Computed values

- Co2Cu2Ni [C2/m]: r2SCAN volume 11.0 Å³/atom